Simulation summary

Within DFT-r2SCAN, tetragonal VRuRh6 in P4/mmm is found to have a calculated bandgap of 0.00 eV.